DFT results

Formula; Space group; Case; Method; Result
RbMgBiCl₆; #149; at 4.5 GPa; SCAN; optical transition energy (median) 8.876 eV
beta-GaSe; P63/mmc; -1% uniaxial strain along [0001]; DFT-LDA; optical transition energy (median) 4.443 eV
LiAlSe2; Aem2; -; SCAN; "optical transition energy (median) 6.608 eV; total energy with respect to the I4̄2d-ordered phase 52.69 meV/atom"
CaPb₄S₅; #87; -; SCAN; optical transition energy (median) 3.549 eV
Ta3SBr7; Cm; +3% uniaxial strain along [010], other dimensions held; OFR2; optical transition energy (median) 4.755 eV
PdTeO3; P21/m; +1% biaxial strain in the (001) plane; r2SCAN+rVV10; "optical transition energy (median) 5.326 eV; energy difference ΔE with respect to the unstrained lattice 0.254 meV/atom; ⟨σ∥⟩ (tension positive) 0.453 GPa"
trifluoroarsine; #40; -; rev-vdW-DF2; optical transition energy (median) 8.712 eV
CN₂OSe₂; #19; -; Hartree-Fock; optical transition energy (median) 14.48 eV
β-PbO; Pbcm; +1% uniaxial strain along [010]; rev-vdW-DF2; "optical transition energy (median) 4.660 eV; energy difference ΔE with respect to the unstrained lattice 0.047 meV/atom; uniaxial normal stress (compression negative) 0.313 GPa"
Ag₃ZrF₇; #160; -; BEEF-vdW; optical transition energy (median) 9.129 eV
CaGe3Te4; Pm; -; r2SCAN-L; optical transition energy (median) 2.260 eV
zinc-blende magnesium selenide; -; -; DFT (PBEsol); optical transition energy (median) 5.892 eV
hafnium(IV) sulfide; #194; on the lattice of TiS2; r2SCAN+D3(BJ); optical transition energy (median) 4.620 eV
Mg₂Hg₂Se₃S; #6; -; Hartree-Fock; optical transition energy (median) 12.82 eV
potassium hexabromostannate(IV); #87; on the lattice of K2GeBr6; DFT (PBEsol); optical transition energy (median) 6.880 eV
CdZnSi₂O₆; #156; -; r2SCAN meta-GGA; optical transition energy (median) 9.380 eV
Nb2O5; Pnma; -; r2SCAN meta-GGA; optical transition energy (median) 7.468 eV
SnGeO₃; #162; -; r2SCAN+rVV10; optical transition energy (median) 6.448 eV
Cd₂MgSSe₂; #164; -; WC; optical transition energy (median) 4.279 eV
K₂Au₂TiTe₄; #21; -; DFT (PBEsol); optical transition energy (median) 2.306 eV
antimony sulfide bromide; #156; -; r2SCAN+D3(BJ); optical transition energy (median) 4.140 eV
CaTiP₂O₈; #12; +3.6% biaxial strain in the (100) plane; DFT (PBEsol); "optical transition energy (median) 7.805 eV; ⟨σ∥⟩ (tension positive) 5.992 GPa"
Te₂O₃F₂; #2; -; r2SCAN+D3(BJ); optical transition energy (median) 7.403 eV
lanthanum(III) fluoride; #194; -1% uniaxial strain along [0001]; DFT (PBEsol); "optical transition energy (median) 11.35 eV; energy difference ΔE with respect to the unstrained lattice 1.182 meV/atom; uniaxial normal stress (compression negative) -2.386 GPa"